We ran r2SCAN meta-GGA on monoclinic BaCrHO2 (Cm) and found that its largest atomic moment is 2.19 μB, its magnetisation is 0.00 T and its lead of parallel spins over the best other order is -172 meV per magnetic atom.
When monoclinic MnV2O5 (C2/c) is calculated with r2SCAN+U, the largest atomic moment is 4.17 μB.
When Hg2FeF5 (I-4) is calculated with r2SCAN meta-GGA, the largest atomic moment is 3.77 μB, the magnetisation is 0.32 T and the lead of parallel spins over the best other order is 0.0 meV per magnetic atom.
When orthorhombic NaV2O5 (Pmmn) is calculated with r2SCAN meta-GGA, the largest atomic moment is 0.36 μB, the magnetisation is 0.00 T and the lead of parallel spins over the best other order is -12 meV per magnetic atom.